DFT results

[PBE] GaIn5Te2Se4, atomically thin sheet (remark: doubtful: it includes the strain energy of another functional's geometry): energy of mixing from In5GaSe6 and In5GaTe6 as such sheets = 9.421 meV/atom